Computed values

tetragonal SrAl2Te4 (I422, no. 97) | r²SCAN+rVV10 | bulk modulus B: 29 GPa
monoclinic U2Ir (C2/m, no. 12) | DFT-r2SCAN | bulk modulus B: 157 GPa
triclinic Tb2CuGe4O12 (P-1, no. 2) | DFT-r2SCAN | bulk modulus B: 103 GPa
monoclinic AgTa2Te4 (Pm, no. 6) | DFT-r2SCAN | bulk modulus B: 54 GPa
triclinic Na4WO5 (P-1, no. 2) | DFT-r2SCAN | bulk modulus B: 67 GPa
anti-bixbyite Mg3N2 | r²SCAN+rVV10 | bulk modulus B: 121 GPa
rhombohedral ZnMn2WO6 (R3, no. 146) | DFT-r2SCAN | bulk modulus B: 118 GPa
ErUN2 (P4/mmm) | DFT-r2SCAN | bulk modulus B: 177 GPa
monoclinic LuSc3Mn4Si4 (Pm, no. 6) | DFT-r2SCAN | bulk modulus B: 90 GPa
monoclinic HfTiC (C2/m, no. 12) | DFT-PBEsol | bulk modulus B: 137 GPa
monoclinic Sr2ZnAsN (P2_1/m, no. 11) | DFT-r2SCAN | bulk modulus B: 56 GPa
orthorhombic Sr3Ni4As4 (Immm, no. 71) | DFT-r2SCAN | bulk modulus B: 80 GPa
tetragonal Zr2NiGa8 (P4/mmm, no. 123) | DFT-r2SCAN | bulk modulus B: 109 GPa
β-GeS2 (P21/c) | r²SCAN+rVV10 | bulk modulus B: 15 GPa [experiment: GeS2 (amorphous): bulk modulus 13.5 GPa]
cubic Zr6Pd7Al16 (Fm-3m, no. 225) | DFT-PBEsol | bulk modulus B: 139 GPa
pyrochlore iridate Y2Ir2O7 | DFT-PBEsol | bulk modulus B: 217 GPa